Simulation summary

Crystal  Symmetry  System  Method  Remark  Result
an O vacancy in amorphous Ga-Zn oxide (Ga:Zn = 5:1)  -  174-atom sample no. 2  r²SCAN + transition-state theory  a learned potential made the glass; not checked against measurements  log10 of the defect's diffusivity in cm²/s (charge +2, at 100 °C) -21.4; log10 of the defect's diffusivity in cm²/s (charge +2, at 200 °C) -17.2; log10 of the defect's diffusivity in cm²/s (charge +2, at 300 °C) -14.5; log10 of the defect's diffusivity in cm²/s (charge +2, at 400 °C) -12.6
rutile-phase TiO2  -  (110) film strained to 25% of the lattice mismatch with IrO2, space group P42/mnm, ideal rutile axes with a ≤ b  r²SCAN+rVV10  not checked against measurements; functionals disagree on whether it's polar; its symmetry isn't settled; one mode may be slightly unstable; undoped rutile TiO2 comes out much too soft  ionic polarization from formal charges 0.0 μC/cm²
reaction of TiI4 with HCOOH to form Ti(HCOO)I3 and HI in the gas phase  -  -  transition-state theory with Eckart tunneling on PBE0-D3(BJ)//ωB97X-D3(BJ)  the same calculation in ωB97M-V missed its lab check on rates  log10 of the rate constant in cm³ molecule⁻¹ s⁻¹ (100 °C, high-pressure limit) -17.3; log10 of the rate constant in cm³ molecule⁻¹ s⁻¹ (200 °C, high-pressure limit) -16.6; log10 of the rate constant in cm³ molecule⁻¹ s⁻¹ (300 °C, high-pressure limit) -16.0; log10 of the rate constant in cm³ molecule⁻¹ s⁻¹ (400 °C, high-pressure limit) -15.6
one Pd atom on free-standing pristine monolayer 1T-TiS2  -  where it lands  r²SCAN+rVV10  this method missed its lab check  distance from the sheet's mid-plane 2.07 Å
gaseous WBr3  -  10 Pa in 100 Pa of N2  unimolecular rate theory on ωB97M-V//PBE0-D3(BJ)  this method missed its lab check on main-group rates; a ground state's spin is unsure  log10 of an upper bound on the total one-step unimolecular decomposition rate in s⁻¹ (100 °C) -35.1; log10 of an upper bound on the total one-step unimolecular decomposition rate in s⁻¹ (200 °C) -25.0; log10 of an upper bound on the total one-step unimolecular decomposition rate in s⁻¹ (300 °C) -18.6; log10 of an upper bound on the total one-step unimolecular decomposition rate in s⁻¹ (400 °C) -14.1
Al(C2H5)I adsorbed on Al-terminated Al3Ti(110)  -  -  rev-vdW-DF2  -  shortest bond from adsorbate Al to surface Ti 2.68 Å; shortest bond from adsorbate Al to surface Al 2.82 Å; shortest bond from adsorbate I to surface Al 2.79 Å; Al-C bond length within the adsorbate 1.99 Å; longest C-H bond length within the adsorbate 1.11 Å; C-C bond length within the adsorbate 1.54 Å
near-interface As dangling bond backed by Al, Ga and In (one each) in an Al2O3 on As-terminated In0.5Ga0.5As(001) stack  -  top interface Al2O3/In0.5Ga0.5As(001) with As termination, no. 1, 1.1 Å on the In0.5Ga0.5As side  HSE06  one site in one model  net spin moment (charge state 0) 1 μB; length of the As atom's shortest bond, to Al (charge state 0) 2.427 Å; intrinsic atomic orbital (IAO) charge of the As atom (charge state 0) -0.21 e; largest Hirshfeld spin of one atom, on As (charge state 0) 0.42 μB
Ca-doped wurtzite AlN with 18.8% cation substitution and compensating N vacancies on 6.25% of N sites  -  zero stress, single Al39Ca9N45 SQS, monodomain state  LDA  not checked against measurements  piezoelectric constant e33 1.23 C/m²; piezoelectric constant e31 -0.48 C/m²; piezoelectric constant e15 -0.32 C/m²; piezoelectric constant e31,f of a clamped film -1.08 C/m²
amorphous SiO2 with 4.1 OH per nm²  -  C atom (in C8H26N4Zr; bonded to 3 H and N; one of 8 alike) of reacted Zr(NMe2)4 (turned into C8H26N4Zr (with H2 from the slab, on O)), coverage 0.69 per nm²  r²SCAN ΔSCF on r²SCAN+rVV10 geometries  its lab check passed, but had no case like this; one small patch, and a learned potential made the glass; the surface is metastable, as it has a lower form; other products may be lower  core-level C 1s binding energy (from the vacuum level of the adsorbate-free surface, calibrated to one measured line) 291.38 eV
amorphous Si3N4 with 4.3 NH2 and 4.3 NH per 100 Å² of surface  -  (benzene)(1,3-cyclohexadiene)ruthenium adsorbed on a full inhibitor layer of acetic acid (bound by AcOH + NH2* → C2H3O2* + NH3; 4.3 per nm²), supercell area of 1.16 nm²  transition-state theory on HSE06-D3(BJ)//r²SCAN+rVV10  not checked against measurements; one patch of a glass that a learned potential made; the slab has a lower form; with estimated vibrations  Arrhenius activation energy of molecular desorption (250 °C) 0.74 eV; log10 of the rate constant of molecular desorption in s⁻¹ (150 °C) 9.1; log10 of the rate constant of molecular desorption in s⁻¹ (250 °C) 10.8; log10 of the rate constant of molecular desorption in s⁻¹ (350 °C) 11.9
amorphous Al2O3 with 7.2 OH per nm²  -  reaction C2H3O2* + H2O → AcOH + OH* at a full inhibitor layer of acetic acid (bound by AcOH + OH* → C2H3O2* + H2O; 5.4 per nm²), 1.11 nm² cell, gas at 10 Pa  transition-state theory on optB88-vdW//r²SCAN+rVV10  r2SCAN+rVV10 missed its lab check on layers' densities and losses; one patch of a glass that a learned potential made; the slab has a lower form; with estimated vibrations  Arrhenius activation energy of desorption of the gaseous product (250 °C) 0.65 eV; log10 of the rate constant of desorption of the gaseous product in s⁻¹ (250 °C) 12.8
cubic Y2O3  Ia-3  Ru on Y's site, on the 8a site with 6 O neighbours at a mean 2.28 Å  HSE06  a further charge may be stable  highest stable charge 2 e
aluminum nitride  P63mc  Fe on Al's site at the prismatic stacking fault on (11-20), 1/2[1-101] shift, net charge 0 in units of the elementary charge  PBEsol on r²SCAN geometries  not checked against measurements  segregation energy (on the site nearest the fault plane, negative if bound) -0.176 eV
gas-phase reaction LaCp2(SiH3) → LaCp2 + SiH3  -  -  PBE0-D3(BJ)  -  La-Si distance to the leaving ligand in the reactant 3.037 Å; total Wiberg-Mayer bond order to the leaving ligand 0.80; relaxed force constant of the bond that breaks 71 N/m; Bader charge on the leaving ligand in the reactant -0.60 e; electronic dissociation energy to unrelaxed fragments 268 kJ/mol
rock salt magnesium oxide  -  substitutional chlorine on the oxygen site (Cl_O), +1 charge state, 1 × 10²⁰ defects per cm³, excluding phonon scattering by free carriers  PBEsol (partly with r²SCAN force constants) + T-matrix and Boltzmann transport  the same calculation in r2SCAN missed its lab check on dopants that give free carriers; the defect's scattering is probably a little low  lattice thermal conductivity at 200 K 65.3 W/(m K); lattice thermal conductivity at 400 K 32.4 W/(m K); lattice thermal conductivity at 600 K 21.2 W/(m K)
gaseous ScH(vinyl)2⁻  -  doublet, rearranged, anion of: hydridodivinylscandium  ωB97X-D3(BJ)  -  shortest Sc-H distance 1.960 Å; shortest Sc-C distance 2.271 Å
LaCuSn  P63/mmc  r2SCAN structure  PBEsol + Boltzmann transport with a constant relaxation time  the same calculation in r2SCAN missed its lab check on Hall coefficients for a constant mean free path; the mean Hall coefficient's sign depends on the scattering that is assumed; so anisotropic that a polycrystal's value can lie far from the mean  ordinary weak-field Hall coefficient at 295 K (negative if electron-like) (field along a) 17.0 ×10⁻¹⁰ m³/C; ordinary weak-field Hall coefficient at 295 K (negative if electron-like) (field along c) 18.3 ×10⁻¹⁰ m³/C; ordinary weak-field Hall coefficient at 295 K (negative if electron-like) (averaged over directions) 17.4 ×10⁻¹⁰ m³/C
(110) face of bare molybdenum  -  ordered monolayer of the alkyne C14H26 (R-C≡CH → RCC* + ½ H2, R = dodecyl)  r²SCAN+rVV10 on rev-vdW-DF2 geometries  this kind of calculation missed its lab check  packing density with the lowest energy per molecule (out of 3.58, 4.09 and 4.77) 3.58 molecules/nm²
initially clean Pd(110) after adsorption of 4.7 Cl atoms per nm²  -  reaction Cl(g) → Cl(surface), cell area 0.86 nm²  RPBE//r²SCAN+rVV10  r2SCAN+rVV10 missed its lab check; its electronic state is in doubt; r2SCAN+rVV10's magnetism here may be an artefact  mean reaction energy (from zero up to this coverage) -2.74 eV
silicon  Fd-3m  interstitial N at the perfect 60° dislocation, Burgers vector 1/2⟨110⟩, line along ⟨110⟩, glide plane (111), core structure: glide set, with a 5/7 ring and its core atoms paired along the line, one defect per 15.4 Å of line  dielectric-dependent r²SCAN hybrid on r²SCAN geometries  the same calculation in r2SCAN missed its lab check  binding energy to the dislocation (positive if they attract, charge 0) 1.99 eV
RuO(Me-amd) adsorbed on the Ru(10-11) surface  -  Me-amd: N,N'-dimethylacetamidinate  rev-vdW-DF2  -  Ru-N bond length within the adsorbate 2.11 Å; Ru-O bond length within the adsorbate 2.01 Å
oxygen vacancy in amorphous In–Ga–Zn–O (In:Ga:Zn = 1:3:2)  -  168-atom cell, configuration 6, Fermi energy at the conduction band edge, ½O2 reference  HISS  a learned potential made the glass; not checked against measurements  lowest formation energy plus long-range migration barrier (charge +2) 5.53 eV
gaseous MnOCl  -  name: chlorooxomanganese  r²SCAN-D4//ωB97X-D3(BJ)  not checked against measurements; a ground state's spin is unsure  adiabatic ionization energy (the cation is rearranged) 10.16 eV
clean (110) surface of tungsten  -  C atom (in C2H5S; bonded to 2 H, C and S) of the adsorbed product of the step EtSH → SEt* + H* (EtSH dissociates at a bond to H), surface concentration Γ = 0.88 nm⁻²  r²SCAN on r²SCAN+rVV10 geometries  the product may have lower forms  Bader charge of C (ground state) -0.10 e; Bader charge of C (with the core hole, counting its charge) -1.05 e; adsorbate's gain of Bader electrons with the core hole (which overstates the charge transfer) 0.74
wurtzite GaN with a proton bonded to N at its 180° (21-30) domain wall  -  IDB*-type boundary kinked every 2½ cells, advancing by displacement of its kinks, defect in the +1 charge state, 87 Å² of wall per defect  r²SCAN on r²SCAN+rVV10 geometries  not checked against measurements; uncorrected for its images' field, which can attract the wall  binding energy to the wall (positive if they attract) 0.550 eV; size of its energy difference between the two domains 0.000 eV
amorphous In-Ga-Zn-O (In:Ga:Zn = 1:4:1)  -  Zn atom (bonded to 4 O; 3.45 Å from the defect) at interstitial H (charge +1; as a hydroxyl; nearest metals In at 2.4 Å, Ga at 2.5 Å, Ga at 2.6 Å, Ga at 2.8 Å and Ga at 3.0 Å)  r²SCAN  such values missed their lab check; a learned potential made the glass  quadrupole coupling C_Q of ⁶⁷Zn 12.1 MHz; field-gradient asymmetry η 0.87
gas-phase dissociative electron attachment e⁻ + 1,2,4,5-C6H2F4 → C6HF4 (SMILES Fc1[c]c(F)c(F)cc1F) + H⁻  -  parent molecule: 1,2,4,5-tetrafluorobenzene  B2GP-PLYP-D3(BJ)//ωB97X-D3(BJ)  not checked against measurements  thermochemical threshold energy at 0 K 4.53 eV
H-containing amorphous SiBCN (8 at.% H, simulated as Si28B24N54C8H10)  -  one Kr atom  r²SCAN+rVV10  not checked against measurements; the glass is a bond-switching model; in some cells counted from a lower form of the glass  solution energy at the lowest site (from the free gas, negative if bound, median over 5 cells) -0.32 eV; solution energy at the lowest site with zero-point energy (from the free gas, negative if bound, median over 5 cells) -0.31 eV
elementary step Ni(CH2CHCH2)* → Ni(CH2CHCH)* + H* at the Ni/Si-terminated (111) surface of NiSi  -  -  rev-vdW-DF2  this method missed its lab check; the barrier may be too low, as DFT didn't follow the whole path  activation barrier from the adsorbed reactant 1.23 eV
SiO adsorbed on Al/Ni-terminated NiAl(110)  -  -  detailed balance with unit sticking on r²SCAN+rVV10//rev-vdW-DF2  the same calculation in rev-vdW-DF2 missed its lab check on binding energies  log10 of the desorption rate constant in s⁻¹ (200 °C) -11.0; log10 of the desorption rate constant in s⁻¹ (300 °C) -6.3; log10 of the desorption rate constant in s⁻¹ (400 °C) -3.0
gas-phase oxidative addition Ir(MeCp) + CH4 → IrH(MeCp)(CH3)  -  -  PW6B95-D3(BJ)//ωB97X-D3(BJ)  the same calculation in ωB97M-V missed its lab check on activation energies; a lower saddle may exist; one step's saddle wasn't found in DFT; strong spin-orbit coupling is left out  transition-state enthalpy at 298 K (relative to the separated reactants, singlet path, step 2 of 2) -44.4 kJ/mol
amorphous Ga2O3  -  O atom (bonded to 3 Ga; 2.43 Å from the defect) at interstitial H (charge -1; as H on metal; nearest metals Ga at 1.7 Å, Ga at 1.8 Å, Ga at 2.6 Å, Ga at 3.2 Å and Ga at 3.4 Å)  r²SCAN  such values missed their lab check; a learned potential made the glass; usually not the lowest form at this charge  quadrupole coupling C_Q of ¹⁷O 5.92 MHz; field-gradient asymmetry η 0.50